Simulation summary

Task: estimate the DFT (LDA) result for neutral lead on the barium site (Pb_Ba) in Ba₂CaNb₄O₁₂Pb (space group Fmmm, no. 69) (40-atom supercell, elemental reference states) (remark: doubtful: it includes the strain energy of another functional's geometry).
Answer: ΔEf 4.96 eV

Q: What does PBE+D3(BJ) give for Bi₂SSe₂ (space group P2/m, no. 10)?
A: The average volume per atom is 27.4 Å^3/atom.

Task: estimate the PBE+U result for a two-dimensional (2D) nanosheet of Se₈SnTi₂Zr (remark: doubtful: it includes the strain energy of another functional's geometry).
Answer: E_mix (reference: ZrTiSe₄ and SnTiSe₄ sheets of the same type) 10.25 meV per atom

Task: estimate the DFT (r2SCAN) result for the (100) surface of PtPdSi (space group I-4m2) (10.1 Å film).
Answer: vacuum work function 5.09 eV